DFT results

1. H migration in bulk Mo: r2SCAN (remark: this method missed its lab check) activation enthalpy of diffusion, including any defect formation enthalpy 0.17 eV
2. S diffusion along the (10-13)[1-210] symmetric tilt grain boundary in hcp Ru: r2SCAN (remark: this method missed its lab check) activation energy Q for diffusion parallel to [12̄10], incl. any defect formation 2.09 eV, activation energy Q for diffusion parallel to [303̄2̄], incl. any defect formation 3.52 eV, activation energy in the easiest direction minus the bulk value -0.90 eV, Qgb,min − Q_bulk + E_seg -2.28 eV